Simulation summary

* Ta2Mo2CN (space group Pm): r2SCAN meta-GGA room-temperature resistivity 23 μΩ-cm
* BaTiN2 (space group I-42d): SevenNet-0+D3(BJ) (machine-learned potential) (remark: without LO-TO splitting) ω_max(Γ) 815 cm-1
* CdAlSbSe (space group R3m): HSE06 hybrid DFT calculated band-gap energy 1.2 eV
* YScIn2N4 (space group C2/m), +2.4% biaxial strain in the (001) plane, other dimensions held: DFT (PBEsol) min. optical phonon freq. at Γ (imag. as negative) 87.84 cm-1, average electronic part of the relative permittivity 9.440, n_avg (long-wavelength limit, mean over directions) 3.072
* Zr2Ti2Se7S (space group Cm): r2SCAN+D3(BJ) (remark: doubtful: the cell and its end members may not have kept one structure) ΔE_mix vs. P2/m ZrTiS4 and P2/m ZrTiSe4 2.251 meV/atom
* Co4P4SeS3 (space group R3): r2SCAN meta-GGA harmonic mean of the directional hole effective masses 0.469 m₀, max. Γ phonon freq. (computed cell) 470.1 cm-1, ΔE_mix vs. P213 CoPS and P213 CoPSe 11.39 meV/atom
* AuAg2 (space group C2/m), -0.75% biaxial strain in the (001) plane: r2SCAN meta-GGA (remark: without LO-TO splitting) ω_max(Γ) 160 cm-1
* Ta2Se3 (space group P2_1/m), -3% biaxial strain in the (010) plane: r2SCAN+SOC volume 20 Å³/atom
* YScCu2Ga2 (space group P-3m1), at 3 GPa: DFT (PBEsol) min. optical phonon freq. at Γ (imag. as negative) 86.66 cm-1
* Au3PS4 (space group P-43m): BLYP calculated band-gap energy 0.0 eV
* Sn2S3 (space group R-3m): RPA@r2SCAN ΔHf -0.5 eV per atom; vs observed: Sn2S3 (orthorhombic, Pnma): formation enthalpy -263.6 kJ/mol (298 K)
* TiMnCoSn (space group F-43m), +3% biaxial strain in the (001) plane: DFT (PBEsol) min. optical phonon freq. at Γ (imag. as negative) 193.0 cm-1